Simulation summary

| compound | symmetry | system | functional | remark | result |
|---|---|---|---|---|---|
| Sc6AlSn | P4/mmm | neutral Al-on-Sc antisite (next to 8 Sc and 4 Sn), 32 atoms per supercell | DFT (r2SCAN) | - | density of electronic states g(E) within roughly 0.4 eV on either side of the Fermi level 1.304 states/eV per atom |
| La5Sb3 | P63/mcm | Sb-site Bi, on 1 of 12 sublattice sites | DFT (PBEsol) | - | substitution energy E_sub 0.45 eV |
| Ba4MgIn(110) surface | P4/mmm | 9.0 Å thick layer | hybrid DFT (HSE06) | - | calculated band gap 0.00 eV |
| Y4ZnPdAu2Al8 | Cm | - | PET-MAD-S 1.6 (machine-learned potential) | - | modulus of rigidity (Hill average) 57.49 GPa; VRH-averaged elastic modulus E 141.7 GPa; highest Γ-point phonon frequency of the simulation cell 355.7 cm^-1; mixing energy relative to Y2PdAuAl4 and Y2ZnAuAl4 in the Amm2 structure -3.929 meV/atom; Poisson's ratio (Hill) 0.232; longitudinal sound speed in the polycrystalline material 5.175 km/s |
| Cs2MnSe2 | Ibam | neutral Mn vacancy, 30-atom cell, from the pure elements | DFT (r2SCAN) | not the ground state | defect formation energy 2.79 eV |
| Bi2Sb2STe5 | Cm | Te-site As (site 5 of 5), on 1 of 15 sublattice sites | PET-OMat-S (machine-learned potential) | doubtful: it includes the strain energy of another functional's geometry | substitution energy E_sub 0.81 eV |
| ZrW4Mo5(110) surface | P4/mmm | 6.7 Å thick layer | hybrid DFT (HSE06) | doubtful: it includes the strain energy of another functional's geometry | surface energy per unit area 3.30 J/m2 |
| double perovskite CaHe2ZrF6(110) surface | - | 6.0 Å thick layer | hybrid DFT (HSE06) | - | EA 1.79 eV |
| AgZn2GaS2Se2 | Cm | - | DFT (PBEsol) | - | bulk elastic modulus 66 GPa |
| MoPd4 | R-3m | (10-11) surface, 9.5 Å film | r2SCAN+D3(BJ)-ATM | doubtful | density of electronic states g(E) within roughly 0.2 eV on either side of the Fermi level 1.242 states/eV per atom |
| MoWO6 | P-1 | - | rev-vdW-DF2 | doubtful | hole effective mass (harmonic mean over directions) 1.742 m_0 |
| Ti2GaC | R-3m | (11-20) surface, 9.1 Å film | DFT-LDA | - | E_vac − E_F 3.61 eV |
| Hf6CoPd2 | Amm2 | - | DFT (PBEsol) | - | calculated band gap 0.00 eV |
| Y2RhSi2(100) surface | P4/mbm | 6.5 Å thick layer | DFT (r2SCAN) | - | density of electronic states g(E) within roughly 0.2 eV on either side of the Fermi level 0.808 states/eV per atom |
| ScMoC2(11-20) surface | P63/mmc | 7.8 Å thick layer | DFT-LDA | - | density of electronic states g(E) within roughly 0.2 eV on either side of the Fermi level 0.606 states/eV per atom |
| Cs2Se(010) surface | Fdd2 | 19.2 Å thick layer | HISS | - | calculated band gap 2.55 eV |
| Ag12InAl3 | P4/mmm | neutral N interstitial, 32-atom cell | DFT (r2SCAN) | - | maximum host-atom displacement 0.386 Å |
| RuNiGe4 | I4/mcm | - | PET-OMat-S (machine-learned potential) | - | formation energy per atom -0.15 eV per atom |
| NbMoS2Se2 | - | As substituting for S (next to 1 Mo and 2 Nb) in a sheet, 1 in 12 | DFT (PBEsol) | - | substitution energy E_sub 2.21 eV |
| Ni | Fm-3m | Mg on a lattice site, on 1 of 27 sublattice sites | DFT (PBEsol) | - | substitution energy E_sub 0.01 eV |
| In2SnTe | I-42d | Ge substituting for Sn, 1 in 8 | SevenNet-0 (machine-learned potential) | - | substitution energy E_sub 0.01 eV |
| Ti4Ru6Bi2SbAs | Cm | - | DFT (r2SCAN) | - | formation energy per atom -0.42 eV per atom |
| Sr3TiAl2O9 | P-3m1 | Zn substituting for Al, 1 in 6 | DFT (PBEsol) | - | density of electronic states g(E) within roughly 0.4 eV on either side of the Fermi level 0.600 states/eV per atom |
| CaScAuTe3 | P21/m | - | hybrid DFT (HSE06) | - | calculated smallest direct gap 0.398 eV |